Calculated properties

When W2Nb2C3 in I4/mmm is calculated with PET-OMat-S (machine-learned potential), the elastic constant C44 is 130.7 GPa, the Poisson's ratio (Hill average) is 0.265, the longitudinal speed of sound in a polycrystal is 6.583 km/s, the transverse speed of sound in a polycrystal is 3.720 km/s and the elastic Debye temperature is 535.3 K.
When rhombohedral InAgTe2 in R3m is calculated with r²SCAN (remark: doubtful), the mean Fermi velocity is 3.267 10⁵ m/s.